Simulation summary

1. WMoS2Te2 (space group Pm): LDA volume 21.7 Å³ per atom
2. CrTe2 (chromium ditelluride) (space group Pa-3), spins ferromagnetic: LAK (remark: doubtful) volume 28.6 Å³ per atom